- BN_ads on ruthenium (0001): optB88-vdW//rev-vdW-DF2 (remark: the same calculation in rev-vdW-DF2 missed its lab check) formation energy referenced to gas-phase BH3, NH3 and H2 -1.08 eV
- CH3CH2CH adsorbed on Mo(321): optB88-vdW//rev-vdW-DF2 (remark: the same calculation in rev-vdW-DF2 missed its lab check) ΔE_f [CH4(g)/H2(g) reference] 1.43 eV